Within PBEsol on HSE06 geometries, a complex of substitutional C and substitutional Sb in diamond cubic silicon (charge 0, spin 1/2, about C3v symmetry, nucleus: Si with 4 Si at 2.34 to 2.36 Å, 6.38 Å from the atom with the most spin, mean of 3 alike) (remark: the isotropic part lacks core polarization) is found to have a ²⁹Si isotropic hyperfine coupling constant of -7.01 MHz and an A_dip(²⁹Si) (A∥ = A_iso + 2A_dip) of -0.78 MHz.